Simulation summary

B3LYP-D4/C-PCM run on third transition state in the aqueous cleavage of the Si-C bond of SiF3-CH2F (a cluster model of a low-k film, as made or after a plasma) by F⁻, 3 further explicit waters, etchant at 1 mol/L, associative path; at this point: Si-C breaks and H transfer finished: Si-C bond distance (bond to the leaving group) = 2.325 Å, imaginary-mode frequency νi (magnitude) = 1544 1/cm
DFT (PBEsol) run on bare Mo(110), band of the up-and-down vibration of H bonded to three Mo (mixed with the in-plane vibration of H bonded to three Mo; one mode per cell) at the reacting site before the step C5H5* + H* → CpH (earlier: CpH dissociates at a bond to H), 1.1 nm² cell (remark: not checked against measurements) finished: IR intensity per cell with the field normal to the surface = 0.8 km/mol
HSE06 hybrid DFT run on rock salt MgO, Ti_Mg–Li_Mg complex, Q = 0, S = 1/2, point group ~Cs finished: total spin population on the Li atoms = 0.00 electrons, total spin population on the Mg atoms = 0.01 electrons, total spin population on the O atoms = 0.10 electrons, total spin population on the Ti atoms = 0.89 electrons
PBEsol on HSE06 geometries run on 4H-SiC (#186), Mg_Si–C_Si complex, 4H polytype, charge 0, spin 1, on the hexagonal site of Si and the quasi-cubic site of Si, about C1 symmetry, nucleus: Si with 4 C at 1.86 to 1.89 Å, 1.86 Å from the atom with the most spin (remark: the ground state is unsure; the isotropic part lacks core polarization) finished: isotropic HFCC of ²⁹Si = 12.4 MHz, axial spin-dipolar term b of the ²⁹Si A-tensor (A∥ = a_iso + 2b) = 0.15 MHz
r2SCAN ΔSCF on r2SCAN+rVV10 geometries run on bare (111)-oriented nickel surface, O atom (in ClMoO2; bonded to Mo, and to Ni of the surface) of reacted MoO2Cl2 (split into ClMoO2 (on Ni) and Cl (on Ni)), θ = 1.20 nm⁻² (remark: not checked against measurements; other products may be lower) finished: O 1s binding energy shift relative to O bonded to Mo in gas-phase MoO₂Cl₂ (work function of the adsorbate-free surface added) = -3.40 eV, O 1s BE shift, initial-state part (adsorbate-free surface WF added, reference: O bonded to Mo in gas-phase MoO₂Cl₂) = -0.40 eV, O 1s BE shift due to final-state effects, referenced to O bound to Mo in MoO₂Cl₂ vapor (WF of the adsorbate-free surface added to the BE) = -3.00 eV
optB88-vdW//rev-vdW-DF2 run on CH3 adsorbed on Al-terminated RuAl(100) precovered with 13.0 F per nm², 1.07 nm² cell (remark: the same calculation in rev-vdW-DF2 missed its lab check on clean surfaces; the surface itself rearranges; the layer rearranges into a higher form than its reference, and a lower one may exist) finished: surface binding energy of the adsorbate, Eb (negative if bound) = -1.46 eV, shift in adsorption energy vs. the clean surface (positive if weaker) = 0.92 eV
HSE06-D3(BJ)//r2SCAN+rVV10 with a CCSD(T) cluster correction run on α-cristobalite SiO₂(101) at a hydroxyl coverage of 4.9 nm⁻² (one OH per silanol Si), reaction O-H* + SiF4 → O-SiF3* + HF (first ligand exchange), calculated in a cell of 1.63 square nanometers (remark: r2SCAN+rVV10 missed its lab check on barriers) finished: energy barrier relative to the adsorbed reactants = 1.00 eV, saddle-point energy relative to the reactant asymptote = 0.70 eV, Ea,rev (from adsorbed products) = 0.99 eV, maximum rise in energy from any state to a later one on the full reaction and desorption profile = 1.00 eV
HSE06-D3(BJ)//r2SCAN+rVV10 run on H-covered Si(001)-2×1, reaction GeH3(g) + H* → GeH4(g) (abstraction by a radical) at a surface Ge atom next to Si, 2.36 nm² cell (remark: not checked against measurements) finished: E(pre-reaction complex) − E(surface) − E(gas-phase reactant) = -0.33 eV, reaction energy after byproduct desorption, relative to the separated reactants = -0.55 eV, ΔE (separated reactants → adsorbed products, before desorption) = -0.81 eV, desorption energy E_des of the gaseous product = 0.25 eV
r2SCAN on HSE06 geometries run on beta-Ga₂O₃ (#12), Fe_Ga–C_O complex, charge +3, spin 2, on the Ga site with 6 O at a mean 2.00 Å and the O site with 3 Ga at a mean 1.87 Å, about Cs symmetry, nucleus: C with 3 O at 1.29 Å and 1 Fe at 2.49 Å, part of the defect, 2.49 Å from the atom with the most spin finished: Voronoi atomic spin population ρ = -0.005 electrons
r2SCAN meta-GGA run on Pd₂Si (#189), vacancy-assisted Ta migration, Pd-site substitutional–vacancy pair, vacancy also on the Pd site finished: QB(Ta, TS) from Bader charge analysis = 1.27 e, μ(Ta) at the transition state = 0 μ_B, relaxation volume ΔV_rel at the transition state = 4.6 Å^3, shortest Ta-Si interatomic distance at the saddle point = 2.55 Å, shortest Ta-Pd interatomic distance at the saddle point = 2.68 Å
r2SCAN meta-GGA run on zinc blende AlAs, Hᵢ–Si_Al complex, charge 0, C3v symmetry, local vibrational mode: the highest of 2, mainly a stretch of Si-H (remark: the neighbours' giving way would lower it by roughly 3%) finished: ν_anh(0→1) of the uncoupled mode = 1705 1/cm, anharmonic first-overtone frequency = 3324 1/cm, ν_anh(0→1) with D replacing H = 1240 1/cm, hydrogen-to-deuterium ratio of anharmonic vibrational wavenumbers = 1.375, (ν_anh − ν_harm)/ν_harm = -5.0 %
r2SCAN-D4/SMD//B3LYP-D4 run on cleavage of the Si–O bond in Si(OH)₃-OH by aqueous H₃PO₄, 6 additional explicit water molecules, 1 M etchant, associative mechanism (remark: this method missed its lab check; the change with temperature is unreliable) finished: log10 of the pseudo-first-order Eyring rate constant per bond in s⁻¹ at 80 °C and 1 mol/L etchant = 2.4, log10 of the pseudo-first-order Eyring rate constant per bond in s⁻¹ at 160 °C and 1 mol/L etchant = 2.3
RPBE on r2SCAN geometries run on RhAl (#221), point defect Mg_Rh (remark: not checked against measurements) finished: dissolution energy of Mg with elemental bulk Mg and Rh as reference states = 2.74 eV
HISS run on zinc-blende BAs, Cu on B's site, net spin 2 μB at charge 0 and 1 μB at charge -1 (remark: the spin is unsure) finished: ΔQ (0/-1) = 2.22 amu^½ Å, peak atomic displacement for the 0/-1 charge-state pair = 0.13 Å
LAK on r2SCAN geometries run on amorphous In-Ga mixed oxide with a molar In-to-Ga ratio of 1:5, Ga atom (bonded to 5 O; to 4 O without the defect; 3.85 Å from the defect) at an O vacancy (charge +2; the missing O was bonded to 2 In and 2 Ga; nearest metals Ga at 1.7 Å, Ga at 2.2 Å, In at 2.5 Å, In at 2.9 Å and Ga at 3.1 Å) (remark: such values missed their lab check; a learned potential made the glass; includes a lasting rearrangement of the glass; the sign means little, as η is near 1) finished: NQCC C_Q for Ga-71 = 24.5 MHz
HSE06 on r2SCAN geometries run on a-In–Ga–Zn–O with cation ratio In:Ga:Zn = 2:2:1, O atom (bonded to 2 In and 1 Ga; 3.51 Å from the defect) at interstitial H (charge +1; as a hydroxyl; nearest metals In at 2.7 Å, Zn at 2.9 Å, In at 3.0 Å, Zn at 3.0 Å and In at 3.0 Å) (remark: such values missed their lab check; a learned potential made the glass; includes a lasting rearrangement of the glass) finished: ¹⁷O quadrupolar coupling constant C_Q = 5.15 MHz
LAK on r2SCAN geometries run on a-In–Ga–Zn–O with cation ratio In:Ga:Zn = 3:1:2, O atom (bonded to 1 In, 1 Ga and 1 Zn; 3.44 Å from the defect) at an O vacancy with one H 4.0 Å away (charge -1; as H on metal; the missing O was bonded to 2 In and 2 Zn; the metals nearest to the vacant site are In at 1.3 Å, In at 1.7 Å, In at 2.8 Å, Zn at 3.8 Å and Ga at 3.8 Å) (remark: such values missed their lab check; a learned potential made the glass; metals trap two of the electrons, and in HSE06 such forms are almost never as stable as charge +1) finished: ¹⁷O quadrupolar coupling constant C_Q = 5.53 MHz
G0W0@ωB97X-D3(BJ)//ωB97X-D3(BJ) run on gaseous AlF3(C2H4), name: (ethylene)trifluoroaluminium finished: binding energy of occupied level 1 counted down from the HOMO, degenerate levels counted once = 12.7 eV
LAK on r2SCAN geometries run on Ga-doped Zn₂SnO₄ (P₄₁₂₂), 12.5% Ga_Zn, 3.1×10²¹ cm⁻³, dopants: neutral and periodic, site neighbors: 6 O, lattice: undoped r2SCAN, site symmetry: 2, SOC: off (remark: the same calculation in HSE06 missed its lab check; another form is close in energy, and other methods may prefer it) finished: electron Drude effective mass = 0.579 m0, unscreened plasma energy ħω_p = 2.71 eV
optB88-vdW//rev-vdW-DF2 run on the reaction SiH3Cl* → SiH2Cl* + H* on Co/Si-terminated CoSi(100) precovered with 1.9 (EtCp) per nm², 1.56 nm² cell (remark: the same calculation in rev-vdW-DF2 missed its lab check on clean surfaces' barriers; the clean surface's value is doubtful; the clean surface's cell may differ in width) finished: ΔEa,app (covered − clean), with gas-phase reference states = -0.02 eV
PBEsol on HSE06 geometries run on anatase (TiO₂), substitutional vanadium impurity at the Ti site, charge -1, spin 1, about C2v symmetry, nucleus: Ti with 6 O at 1.88 to 1.99 Å, 3.75 Å from the atom with the most spin, mean of 2 alike (remark: hardly checked against measurements for such a metal) finished: ⁴⁷Ti isotropic hyperfine coupling constant = 1.25 MHz, ⁴⁷Ti anisotropic hyperfine coupling b (A∥ = a + 2b) = 0.36 MHz
ωB97X-D3(BJ) run on the product complex of the gas-phase protolysis Ru(C2H5)Cp(CO)2 + CH3CH2OH → Ru(CH3CH2O)(C2H5)(CO)2 + CpH, singlet finished: S_rel (298 K, 1 bar, separated reactants as zero) = -169.2 J/(mol K), sum of Hirshfeld charges on the atoms of the first reactant = 0.23 e
B3LYP-D4/C-PCM run on Ge(GeH₃)₃-GeH₃ germanium cluster model with its Ge-Ge bond oxidized by H₂O₂ and NH₃ in aqueous solution, concerted oxidation pathway, 3 extra explicit waters, 1 mol L⁻¹ pre-associated etchant (remark: this method missed its lab check; ωB97M-V's barriers for Ge and SiGe are far above those from measured etch rates) finished: Gibbs energy change at 25 °C on going from the structure at the foot of the ωB97M-V barrier to the one at its top = 127.3 kJ mol⁻¹
a mean-field microkinetic model on RPBE//rev-vdW-DF2 (worse than guessing on published processes) run on thermal ALD of NiSi on Ni/Si-terminated NiSi(010) (axes b < a < c) from Ni(iPr-amd)2, then SiH3N(CH3)2, doses: 10 Pa for 2 s then 100 Pa for 10 s, with 5 s purges, iPr-amd: N,N'-diisopropylacetamidinate (remark: this model missed its lab check; may include a sideways shift of the top layer, which this method favours; growth from the precursor alone may be false; the precursor already loosens a ligand as it lands; the model has no sink for the precursor's carbon, so any that stays limits growth; no growth of NiSi; that may be false, as this functional puts deposition too far uphill; not yet steady) finished: net Ni loading per cycle at T = 100 °C = 0.00 atoms/nm², net Si loading per cycle at T = 100 °C = 0.00 atoms/nm²
r2SCAN molecular dynamics run on fluorinated monoclinic HfO₂(1̄11) surface with 18.3 F atoms per nm², one impact of a neutral 25 eV Ar atom, θ = 75°, impact parameters 0.66 Å to F at 1.8 Å above the top and 1.29 Å to F at 1.0 Å above the top, T = 0 K, depth z positive into the slab from the highest host atom, z < 0 above it (remark: one trajectory, not a mean) finished: kinetic energy (KE) of the bombarding particle after 1.2 fs = 25.02 eV, kinetic energy (KE) of the bombarding particle after 7.1 fs = 24.98 eV, kinetic energy (KE) of the bombarding particle after 13 fs = 24.87 eV, kinetic energy (KE) of the bombarding particle after 18.9 fs = 24.77 eV, kinetic energy (KE) of the bombarding particle after 24.9 fs = 24.83 eV, kinetic energy (KE) of the bombarding particle after 30.8 fs = 24.92 eV
r2SCAN+rVV10 run on bare (111)-oriented iridium surface, C atom (bonded to 2 H, N and C; C-N 1.46 Å, C-C 1.52 Å) of intact adsorbed Zr(NEtMe)4, θ = 0.63 nm⁻² finished: bond distance R(C–H) = 1.10 Å, vertical position with respect to the top non-H surface atom prior to adsorption = 3.4 Å
rev-vdW-DF2 run on dissociation of adsorbed CHCHCHC into CCHCHC* and H* on Al-terminated Ni₂Al₃(101̄1) (remark: this method missed its lab check) finished: activation barrier relative to the adsorbed reactant = 1.67 eV
PBEsol on HSE06 geometries run on diamond-cubic Ge (Fd-3m), As on Ge's site next to a vacancy of Ge, at the measured lattice, charge -2, spin 1/2, about Cs symmetry, nucleus: Ge with 3 Ge at 2.48 to 2.53 Å, with the most spin, mean of 2 alike (remark: probably depends on the cell's size; sensitive to the k-mesh) finished: Voronoi atomic spin population ρ = 0.113 electrons
DD-RSH-CAM run on HfSiO₄ (#141), point defect Pt_Hf finished: nearest-neighbor Pt-O distance (charge state -4) = 1.94 Å, Pt displacement from the ideal lattice site, charge state -4 = 1.52 Å
r2SCAN meta-GGA run on interstitial Ti in a-SiN:H with 20 at.% H, for q = +1, averaged over cells with only the lowest-energy site of each counted (remark: the glass is a bond-switching model) finished: QB(Ti) = 1.80 e, N↑ − N↓ = 1 μ_B
harmonic transition-state theory on RPBE//rev-vdW-DF2 run on reaction AlH(CH₃)₂* → Al(CH₃)₂* + H* on Al/Sc-terminated Al₃Sc(111) precovered with 3.0 (Cp) per nm², 2.03 nm² of surface per periodic cell (remark: the surface itself rearranges; may include a further rebuilding of the surface) finished: log10(k1/s⁻¹), forward step, T = 200 °C = 11.2, log10(k1/s⁻¹), forward step, T = 300 °C = 11.5, log10(k1/s⁻¹), forward step, T = 400 °C = 11.7, log10 of the reverse rate constant in s⁻¹ at 300 °C, per site at unit coverages = 10.5, log10 of the reactive sticking probability at 300 °C, assuming no blocking by the layer = -4.8
DFT (PBEsol) run on an uncharged 180° domain wall in an NbOI2-type monolayer of TiOI2, started between two chains, two walls per 2 cells (remark: not checked against measurements; the wall may be at a saddle, and functionals differ widely) finished: DW energy EDW (negative if the striped state is preferred) = 0.63 meV/Å, ratio of the peak polar displacement between domain walls to that of the monodomain layer = 0.99